Computed values

Formula; Symmetry; Case; Functional; Remark; Result
CuI(110); -; top Cu atom (originally bonded to 3 I) carrying 1 CH3 (the surface has 1 I fewer), 1.52 nm² cell; r2SCAN+rVV10; includes a rearrangement of the surface; "net Bader charge on the Cu atom 0.36 e; total Bader charge of the ligands -0.33 e; outward shift of the Cu atom -1.24 angstrom; smallest bond length linking the copper atom to the surface 2.60 angstrom; remaining back-bond count of the Cu atom to the surface 3"
monoclinic HfO2; P21/c; As on O's site, threefold O site, charge +5, As relaxed off the site, like an interstitial beside a vacancy, no free-carrier scattering, 1e20 defects/cm³, averaged over directions; r2SCAN + T-matrix and Boltzmann transport; "this method missed its lab check on dopants that give free carriers; the host's anharmonic force constants fit less well than usual"; lattice thermal conductivity at 300 K with defect scattering from the mass difference only 12.5 W/m·K